When Hf(NH₂)Cl₃* → HfCl₃* + NH₂* on Hf/N-terminated HfN(100) is calculated with r2SCAN+rVV10//rev-vdW-DF2 (remark: the same calculation in rev-vdW-DF2 missed its lab check; the program warned about an electronic state), the activation barrier relative to the adsorbed reactant is 1.62 eV.
When dissociation of adsorbed C₂H₅ into CH₃CH* and H* on Al-terminated RuAl(100) is calculated with r2SCAN+rVV10//rev-vdW-DF2 (remark: the same calculation in rev-vdW-DF2 missed its lab check), the activation barrier relative to the adsorbed reactant is 1.93 eV.
We ran r2SCAN+rVV10//rev-vdW-DF2 on Al(C₂H₅)₂* → Al(C₂H₅)* + C₂H₅* on Al/Sc-terminated Al₃Sc(111) (remark: the same calculation in rev-vdW-DF2 missed its lab check) and found that its activation barrier relative to the adsorbed reactant is 0.72 eV.
When the reaction AlCpI* → AlI* + (Cp)* on Al-terminated γ-TiAl(110) is calculated with optB88-vdW//rev-vdW-DF2 (remark: the same calculation in rev-vdW-DF2 missed its lab check), the activation barrier relative to the adsorbed reactant is 0.37 eV.
We ran rev-vdW-DF2 on the reaction CCHC* → CHC* + C* on Rh(111) precovered with 4.0 CO per nm² (cell cross-section 1.01 nm^2) (remark: this method missed its lab check on clean surfaces' barriers) and found that its activation barrier relative to the adsorbed reactant is 1.22 eV, its reverse barrier referenced to the products adsorbed separately is 1.07 eV and its difference in gas-referenced transition-state energy between the covered and clean surfaces (covered − clean) is 0.17 eV.
We ran rev-vdW-DF2 on the reaction dmap* → CH3N(CH3)CH2C(CH3)O* + H* on Al-terminated θ-CuAl2(001) (dmap: 1-dimethylamino-2-propoxide) (remark: this method missed its lab check; the saddle has no imaginary mode on a rigid slab) and found that its activation barrier relative to the adsorbed reactant is 1.79 eV.
When the reaction Ru(cymene)(chd)* → Ru(cyclo[CH2CHCHCHCHCH])(cymene)* + H* on Ru(0001) precovered with 3.8 NH per nm² (1.59 nm² cell, chd: 1,3-cyclohexadiene, cymene: p-cymene) is calculated with RPBE//rev-vdW-DF2 (remark: the reactant is unbound in this method, so this means little), the activation barrier relative to the adsorbed reactant is 1.70 eV.
We ran rev-vdW-DF2 on the elementary step CHCHCH* + * → C₂H₂* + CH* on Mo(110) (remark: this method missed its lab check) and found that its activation barrier relative to the adsorbed reactant is 0.17 eV.
When CH₃CHCH* dissociation into CH₃CCH* and H* on the Si-terminated C49-TiSi₂(021) surface (a < c < b) is calculated with RPBE//rev-vdW-DF2, the activation barrier relative to the adsorbed reactant is 1.20 eV.
When SiCl₃OC(CH₃)(CHC(CH₃)(O))_ad → acac_ad + SiCl₃_ad on NiSi₂(111) (Si termination) (acac: acetylacetonate) is calculated with rev-vdW-DF2 (remark: this method missed its lab check; a lower, chelated state may have been missed; only an estimate, as no saddle converged), the activation barrier relative to the adsorbed reactant is 1.17 eV.
We ran optB88-vdW//rev-vdW-DF2 on the surface reaction CH₃C_ads → CH₂C_ads + H_ads on NiSi(111), Ni/Si termination (remark: the same calculation in rev-vdW-DF2 missed its lab check) and found that its activation barrier relative to the adsorbed reactant is 0.90 eV.
We ran r2SCAN+rVV10//rev-vdW-DF2 on the reaction Al(CH3)I* → AlI* + CH3* on Al-terminated Al3Ti(110) (remark: the same calculation in rev-vdW-DF2 missed its lab check; the top lies below the separated reactants or products) and found that its activation barrier relative to the adsorbed reactant is 0.47 eV.
When the reaction chain-C6* → CCCCC* + C* on Al/Co-terminated CoAl(110) (chain-C6: a chain of bare carbon atoms) is calculated with RPBE//rev-vdW-DF2, the activation barrier relative to the adsorbed reactant is 1.78 eV.
When bond scission in adsorbed NCCN to give 2 CN* on Ir(211) is calculated with rev-vdW-DF2 (remark: this method missed its lab check), the activation barrier relative to the adsorbed reactant is 0.60 eV.
We ran optB88-vdW//rev-vdW-DF2 on the elementary step CCCHCO* + * → CHCO* + C2* on W(110) (remark: the same calculation in rev-vdW-DF2 missed its lab check) and found that its activation barrier relative to the adsorbed reactant is 0.82 eV.
We ran RPBE//rev-vdW-DF2 on the reaction SiCl3CH3* → CH3* + SiCl3* on Si-terminated PtSi(011) (axes b < a < c) (remark: the reactant is unbound in this method, so this means little) and found that its activation barrier relative to the adsorbed reactant is 1.89 eV.
When loss of one H atom from adsorbed CH₃NH to the surface, forming CH₃N* and H*, on Si-terminated WSi₂(112) in the tetragonal phase is calculated with optB88-vdW//rev-vdW-DF2 (remark: the same calculation in rev-vdW-DF2 missed its lab check; the surface itself rearranges), the activation barrier relative to the adsorbed reactant is 1.67 eV.
We ran RPBE//rev-vdW-DF2 on CH₃CH₂CH₂C* → CH₃CH₂CHC* + H* on Co(0001) and found that its activation barrier relative to the adsorbed reactant is 0.72 eV.
We ran r2SCAN+rVV10//rev-vdW-DF2 on the reaction Ti(N(CH3)2)* → Ti(CH3NCH2)* + H* on N/Ti-terminated TiN(100) (remark: the same calculation in rev-vdW-DF2 missed its lab check; the barrier may be too low, as DFT didn't follow the whole path; the top lies below the separated reactants or products) and found that its activation barrier relative to the adsorbed reactant is 0.50 eV.
We ran RPBE//rev-vdW-DF2 on the reaction CH3NC* → CH2NC* + H* on Si-terminated Mo5Si3(110) and found that its activation barrier relative to the adsorbed reactant is 0.84 eV.
When AlH(N(CH₃)₂)(ads) → AlH(ads) + N(CH₃)₂(ads) on IrAl(110) (Al/Ir-terminated) is calculated with rev-vdW-DF2 (remark: this method missed its lab check; a bond is so stretched that an adsorbate may be little more than its pieces; the barrier may be far too high, as the path may not begin at the reactant's lowest pose), the activation barrier relative to the adsorbed reactant is 1.15 eV.
When dissociation of adsorbed SiBrI₃ into SiI₃* and Br* on Si-terminated TaSi₂(10-12) is calculated with optB88-vdW//rev-vdW-DF2 (remark: the same calculation in rev-vdW-DF2 missed its lab check; further bonds break past the saddle), the activation barrier relative to the adsorbed reactant is 0.10 eV and the apparent activation barrier, referenced to the gas-phase reactant is -0.72 eV.
When CH₃N(C)CH₂CH₂N(CH)CH₃* → CH₃N(C)CH₂CH₂NCH₃* + CH* on Al/Ni-terminated NiAl(110) is calculated with RPBE//rev-vdW-DF2, the activation barrier relative to the adsorbed reactant is 0.63 eV.
We ran RPBE//rev-vdW-DF2 on the fragmentation of surface-bound Mo(HBr)(NH) into surface-bound Mo(NH) and HBr on the (001) face of beta-Mo₂N terminated by molybdenum and nitrogen and found that its activation barrier relative to the adsorbed reactant is 0.42 eV.
We ran r2SCAN+rVV10//rev-vdW-DF2 on bond scission in adsorbed NHNH to give 2 NH* on Cu(111) (remark: the same calculation in rev-vdW-DF2 missed its lab check) and found that its activation barrier relative to the adsorbed reactant is 0.62 eV and its apparent activation barrier, referenced to the gas-phase reactant is -0.71 eV.
When the reaction Ni(iPr-dad)2* → Ni(CH3CH(CH2)NCHCHNCH(CH3)CH3)(iPr-dad)* + H* on Ni-terminated δ-Ni2Si(100) (axes b < a < c) (iPr-dad: 1,4-diisopropyl-1,4-diazabutadiene) is calculated with RPBE//rev-vdW-DF2 (remark: the barrier may be too low, as DFT didn't follow the whole path; the reactant is unbound in this method, so this means little), the activation barrier relative to the adsorbed reactant is 0.89 eV.
We ran rev-vdW-DF2 on the Ir(CH₂CHCH₂)(CO)₂* → Ir(CO)₂* + CH₂CHCH₂* reaction on silicon-terminated IrSi(011) (axes b < a < c) (remark: this method missed its lab check) and found that its activation barrier relative to the adsorbed reactant is 0.07 eV.
We ran r2SCAN+rVV10//rev-vdW-DF2 on the decomposition of adsorbed HI to H and I adatoms on Si-terminated tetragonal-phase MoSi₂(112) already carrying 14.5 O adatoms per square nanometer (cell cross-section 1.24 nm^2) (remark: the same calculation in rev-vdW-DF2 missed its lab check on clean surfaces' barriers; the surface itself rearranges; the layer has a lower arrangement that the search missed; may include a further rebuilding of the surface) and found that its activation barrier relative to the adsorbed reactant is 0.15 eV.
When the reaction CoCp(CO)2* → Co(CO)2* + (Cp)* on Co/Si-terminated CoSi2(110) is calculated with optB88-vdW//rev-vdW-DF2 (remark: the same calculation in rev-vdW-DF2 missed its lab check; it probably has a faster way to split), the activation barrier relative to the adsorbed reactant is 0.29 eV and the apparent activation barrier, referenced to the gas-phase reactant is -1.53 eV.
When dissociation of adsorbed C₂H₂ into CHC* and H* on Si-terminated Mo₃Si(110) is calculated with rev-vdW-DF2 (remark: this method missed its lab check), the activation barrier relative to the adsorbed reactant is 0.79 eV and the apparent activation barrier, referenced to the gas-phase reactant is -1.51 eV.
We ran optB88-vdW//rev-vdW-DF2 on the reaction Al(C2H5)2(Cp)* → Al(C2H5)2* + (Cp)* on Al-terminated Al3Ta(110) (remark: the same calculation in rev-vdW-DF2 missed its lab check) and found that its activation barrier relative to the adsorbed reactant is 0.17 eV and its apparent activation barrier, referenced to the gas-phase reactant is -0.82 eV.